Calculated properties

According to transition-state theory on rev-vdW-DF2//r2SCAN+rVV10, bis(ethylcyclopentadienyl)ruthenium adsorbed on a full inhibitor layer of (dimethylamino)trimethylsilane (bound by SiMe3(NMe2) + H* → SiC3H9* + C2H7N; 3.1 per nm²) on hydroxylated m-HfO2(-111) (2.3 terminal OH/nm², 2.3 bridging OH/nm²) (1.31 nm² periodic slab, gas held at 10 Pa) (remark: not checked against measurements; crowded by its periodic images; with estimated vibrations) has a log10(θ) at adsorption-desorption equilibrium for the intact molecule, 250 °C, reactions ignored of -9.7.